Computed values

rev-vdW-DF2 run on SiI4 adsorbed on bare CoSi2(111), ending in a Si-Co-Si trilayer, coverage 0.91 per nm², reacted: split into SiI2 (on Co and Si) and 2 × I (on Co and Si), 2 I-Si bonds opened (remark: not checked against measurements; other products may be lower) finished: reactive adsorption energy from the gas (negative if exothermic) = -2.87 eV
r²SCAN+rVV10 run on OH adsorbed on F-terminated Si(100)-(2×1) with one F per dimer atom, coverage 0.85 per nm², reacted: its O on 2 Si, inserted into a surface bond, and in the surface 1 Si-Si bond opened (remark: not checked against measurements; electrons probably enter the slab's conduction band, so it's sensitive to the cell and method; other products may be lower) finished: reactive adsorption energy from the gas (negative if exothermic) = -3.33 eV